Computed values

crystal & space group & method & remark & result \\
\hline
TlOsO$_{3}$ & P1 & r2SCAN & - & largest atomic moment 0.95 μB; magnetisation 0.00 T; size of the spin polarisation at Fermi level 0.00 % \\
Mn$_{2}$Al$_{13}$ & P-1 & r2SCAN & - & largest atomic moment 2.23 μB; magnetisation 0.00 T; size of the spin polarisation at Fermi level 0.00 %; lead of parallel spins over the best other order -57 meV per magnetic atom \\
MnIr2Al4 & R-3m & r2SCAN & - & largest atomic moment 3.51 μB; magnetisation 0.37 T; size of the spin polarisation at Fermi level 29 %; lead of parallel spins over the best other order 10 meV per magnetic atom \\
CsMnSe$_{2}$ & I-42d & r2SCAN & - & largest atomic moment 3.84 μB; magnetisation 0.36 T; size of the spin polarisation at Fermi level 100 %; lead of parallel spins over the best other order 20.2 meV per magnetic atom \\
NiRuCl$_{6}$ & R-3 & r²SCAN+U+rVV10 & the magnetic order is undecided & largest atomic moment 1.64 μB; magnetisation 0.00 T \\
VSb$_{3}$S$_{6}$ & C2/m & r²SCAN+rVV10 & the magnetic order is undecided & largest atomic moment 1.70 μB; magnetisation 0.10 T; lead of parallel spins over the best other order 0.0 meV per magnetic atom \\
Ti$_{15}$CrAl$_{16}$ & P4/mmm & r2SCAN & - & largest atomic moment 3.05 μB; magnetisation 0.01 T; size of the spin polarisation at Fermi level 3 %; lead of parallel spins over the best other order 85.8 meV per magnetic atom \\
CoRh$_{3}$O$_{6}$ & R-3m & r²SCAN+U & - & largest atomic moment 2.47 μB; magnetisation 0.01 T; size of the spin polarisation at Fermi level 16 %; lead of parallel spins over the best other order -11 meV per magnetic atom \\